[DFT (PBE)] Ga4Sb3Bi (P-43m), (001)-plane biaxial strain: +2.4%, cell clamped out of plane: mean nearest-neighbour (NN) spacing = 2.753 angstrom, shortest Ga–X distance (X in the first shell) = 2.746 angstrom, longest Ga–X distance (X = first-shell neighbor) = 2.800 angstrom
[DFT (PBEsol)] Sn2GePb (Pmm2), +3.6% shear strain between [010] and [001]: mean nearest-neighbour (NN) spacing = 2.735 angstrom, shortest Sn–X distance (X in the first shell) = 2.696 angstrom, longest Sn–X distance (X = first-shell neighbor) = 2.876 angstrom
[DFT (LDA)] InFeO3 (P63/mmc), +1.8% shear strain between [0001] and [11-20]: mean nearest-neighbour (NN) spacing = 1.938 angstrom, shortest O–X distance (X in the first shell) = 1.882 angstrom, longest O–X distance (X = first-shell neighbor) = 1.890 angstrom
[DFT (LDA)] Y2Sc4InN7 (Cm), uniaxial strain ∥ [100]: -2.25%, transverse dimensions constant: mean nearest-neighbour (NN) spacing = 2.205 angstrom, shortest Sc–X distance (X in the first shell) = 2.160 angstrom, longest Sc–X distance (X = first-shell neighbor) = 2.295 angstrom
[DFT (r2SCAN)] KGaSe2 (I-42d), +2.4% biaxial strain in the (001) plane, other dimensions held: mean nearest-neighbour (NN) spacing = 2.672 angstrom, shortest Ga–X distance (X in the first shell) = 2.440 angstrom, longest Ga–X distance (X = first-shell neighbor) = 2.440 angstrom
[DFT (PBEsol)] InGa2P3 (I-4m2), (110)-plane biaxial strain: +2.25%, cell clamped out of plane: mean nearest-neighbour (NN) spacing = 2.430 angstrom, shortest In–X distance (X in the first shell) = 2.550 angstrom, longest In–X distance (X = first-shell neighbor) = 2.550 angstrom
[DFT (PBEsol)] SnS2 (tin disulfide), two-dimensional crystal, biaxial strain ε∥ = +3%: mean nearest-neighbour (NN) spacing = 2.599 angstrom, thickness excluding van der Waals radii = 2.870 angstrom, shortest Sn–X distance (X in the first shell) = 2.599 angstrom, longest Sn–X distance (X = first-shell neighbor) = 2.599 angstrom
[DFT (PBEsol)] LiBGeO4 (I-4), (001)-plane biaxial strain: +2.4%, cell clamped out of plane: mean nearest-neighbour (NN) spacing = 1.605 angstrom, shortest O–X distance (X in the first shell) = 1.482 angstrom, longest O–X distance (X = first-shell neighbor) = 1.482 angstrom
[DFT (PBEsol)] stishovite (silica) (P4_2/mnm), uniaxial strain ∥ [100]: +3%, transverse dimensions constant: mean nearest-neighbour (NN) spacing = 1.773 angstrom, shortest O–X distance (X in the first shell) = 1.773 angstrom, longest O–X distance (X = first-shell neighbor) = 1.852 angstrom
[DFT (PBEsol)] MgZn2In2O6 (R3m), (0001)-plane biaxial strain: +2.4%, cell clamped out of plane: mean nearest-neighbour (NN) spacing = 2.028 angstrom, shortest Zn–X distance (X in the first shell) = 1.958 angstrom, longest Zn–X distance (X = first-shell neighbor) = 2.096 angstrom
[DFT (PBE)] LaNbO4 (lanthanum niobate) (P2_1), at the lattice parameters of YNbO4: mean nearest-neighbour (NN) spacing = 2.024 angstrom, La-site bond length averaged over the 7 nearest neighbours = 2.454 angstrom
[DFT (PBEsol)] PdPtNi6 (P4/mmm), shear strain of +3.38% between the [001] and [110] directions: mean nearest-neighbour (NN) spacing = 2.510 angstrom, shortest Ni–X distance (X in the first shell) = 2.510 angstrom, longest Ni–X distance (X = first-shell neighbor) = 2.576 angstrom